{"compound": "Cs4SnPb3Br12", "space_group": "Im-3m", "method": "r²SCAN", "remark": "doubtful: the cell and its end members may not have kept one structure", "ΔE_mix vs. Pm-3m CsPbBr3 and Pm-3m CsSnBr3 [meV atom⁻¹]": 1.030}
{"compound": "Cs2SnPbBr6", "space_group": "P4/mmm, no. 123", "method": "PET-OMat-S+D3(BJ) (machine-learned potential)", "ΔE_mix vs. Pm-3m CsPbBr3 and Pm-3m CsSnBr3 [meV atom⁻¹]": 1.149}